| formula | system | theory | remark | result |
|---|---|---|---|---|
| bare Ru(0001) | reaction Hf(MeCp)2Me(OMe) → C14H19HfO* + H* (by C-H scission; Hf(MeCp)2Me(OMe) = methoxo(methyl)bis(methylcyclopentadienyl)hafnium) at a full inhibitor layer of butylphosphonic acid (bound by BuPO3H2 → PC4H10O3* + ½ H2; 5.7 per nm²), less one molecule per cell,, 1.57 nm² cell | r2SCAN+rVV10 | an unconfirmed saddle; the reference layer relaxed to a lower form | reacting C-H distance at the transition state 1.87 Å; reacting H-Ru distance at the transition state 2.00 Å; reacting C-Ru distance at the transition state 3.23 Å |
| clean tungsten (110) surface | reaction Mo(NMe2)4 → C8H23MoN4* + H* (by C-H scission; Mo(NMe2)4 = tetrakis(dimethylamido)molybdenum) at a full inhibitor layer of butanethiol (bound by BuSH → C4H9* + S* + ½ H2; 2.7 per nm²), less one molecule per cell,, 1.48 nm² surface unit cell | r2SCAN+rVV10 | an unconfirmed saddle | reacting C-H distance at the transition state 1.52 Å; reacting H-W distance at the transition state 1.83 Å; reacting C-W distance at the transition state 2.53 Å |